1. Nb2Ti2SiB6 (#187): DFT (r2SCAN) volume per atom 10.1 Å³ per atom
2. (001) ordered Na0.5Li0.5CaLuSiO4F2 surface (#142): DFT (r2SCAN) (remark: may be polar) E_surf 1.23 J/m²
3. Gd8AgGa7O24 (P-1), (110) surface: DFT (r2SCAN) E_surf 1.19 J/m²
4. GaNi12Te20Cl3 (#12): r²SCAN+rVV10 density 6.72 g/cm3, ΔE vs. competing phases 35 meV atom⁻¹, E_coh 3.56 eV atom⁻¹, Fermi-level density of states 0.47 per eV per atom